Simulation summary

porous organosilica glass (SiCOH) with Me/Si = 2/3 (simulation cell: Si₂₇C₁₈O₄₅H₅₄), reaction Si-CH3 + NH3 → Si-NH2 + CH4 of one molecule with one Si-CH3 bond, at one 1.84 Å bond picked for a low transition state and for a low product, with the attacked Si bonded to 3 O and 1 C, and the leaving C to 3 H and 1 Si at angles of 111°, 111° and 111° to the bond | transition-state theory on r²SCAN+rVV10 (remark: not checked against measurements; the glass is a bond-switching model; no tunnelling or back reaction) | log10 of the prefactor in s⁻¹ (including the zero-point term, 900 °C) 11.0
hydrogenated amorphous silicon carbonitride (SiCN:H) with 39% H (modelled as Si36N22C28H54), reaction Si-C + HF → Si-F + H-C of one molecule with one Si-C bond, at one 1.85 Å bond picked as typical, with the attacked Si bonded to 1 H, 1 N and 2 C, and the leaving C to 1 H and 3 Si at angles of 106°, 110° and 116° to the bond | transition-state theory on r²SCAN+rVV10 (remark: not checked against measurements; the glass is a bond-switching model; no tunnelling or back reaction) | log10 of the prefactor in s⁻¹ (including the zero-point term, 25 °C) 13.7 | log10 of the rate constant in s⁻¹ (once the molecule is beside the bond, 400 °C) -5.3 | log10 of the rate per bond in s⁻¹ (in equilibrium with the gas at 1 bar, 400 °C) -7.1 | log10 of the prefactor in s⁻¹ (including the zero-point term, 400 °C) 12.8 | log10 of the rate constant in s⁻¹ (once the molecule is beside the bond, 900 °C) 2.2 | log10 of the rate per bond in s⁻¹ (in equilibrium with the gas at 1 bar, 900 °C) -1.6
glassy SiO₂, reaction Si-O + HCl → Si-Cl + H-O of one molecule with one Si-O bond, one bond chosen for product stability, 1.63 Å long, coordination 4 O at the attacked Si and 2 Si at the leaving O, angle at that O 143° | transition-state theory on r²SCAN+rVV10 (remark: not checked against measurements; a learned potential made the glass; no tunnelling or back reaction) | log10 of the prefactor in s⁻¹ (including the zero-point term, 25 °C) 12.1 | log10 of the rate constant in s⁻¹ (once the molecule is beside the bond, 400 °C) 1.4 | log10 of the rate per bond in s⁻¹ (in equilibrium with the gas at 1 bar, 400 °C) -1.9 | log10 of the prefactor in s⁻¹ (including the zero-point term, 400 °C) 11.8 | log10 of the rate constant in s⁻¹ (once the molecule is beside the bond, 900 °C) 5.7 | log10 of the rate per bond in s⁻¹ (in equilibrium with the gas at 1 bar, 900 °C) 1.2